Calculated properties

Within GW (G₀W₀@PBEsol), the B2CS(110) surface in I-42d, #122 (10.2 Å thin film) is found to have a calculated E_gap of 1.70 eV.
A (100) slab of Zr4PtCu (thickness ≈ 10 Å, Nb substituted for the outermost Zr) was studied in HSE06, where its calculated E_gap equals 0.00 eV.
the Mn4Co3Ni(110) surface in P4/mmm, #123 (6.0 Å thin film) was studied in r2SCAN, where its calculated E_gap equals 0.00 eV.
the MgPd6Zn5(010) surface in Cmmm, #65 (12.3 Å thin film) was studied in HSE06, where its calculated E_gap equals 0.00 eV.
Within HSE12s+SOC, K5AuCl4 in C2/m, #12 is found to have a calculated E_gap of 3.65 eV.
the K2PtCl6-type rubidium hexachlorohafnate(111) surface (17.5 Å thin film) was studied in HSE06, where its calculated E_gap equals 5.61 eV.
Within r2SCAN, Mg5Bi in P-62m, #189 is found to have a calculated E_gap of 0.00 eV.
the Cu2SnS2Se(110) surface in Cmc21, #36 (11.6 Å thin film) was studied in N12-SX, where its calculated E_gap equals 0.63 eV.